Calculated properties

According to GGA-PBEsol, a neutral Si vacancy in MgSiN2 (P3m1) (36-atom cell) (remark: doubtful: the result may have an error that comes from the set-up or the analysis) has an avg. 1NN radial relaxation around the defect (+ outward, − inward) of -0.151 Å. According to GGA-PBEsol, a neutral vacancy on the molybdenum sublattice (site 1 of 2) in orthorhombic ordered W0.5Mo0.5N (#25) (32-atom simulation cell) has an avg. 1NN radial relaxation around the defect (+ outward, − inward) of 0.057 Å and a largest displacement of a host atom of 0.079 Å.